Computed values

r2SCAN with semicore states predicts that a Zn atom (bonded to 4 O at 1.90 to 2.30 Å) in low-density non-crystalline InGaZnO4 (mass density 5.24 g/cm³) (defect-free, quenched sample 6) (remark: such values missed their lab check; a learned potential made the glass) has a QCC C_Q for Zn-67 of 38.5 MHz.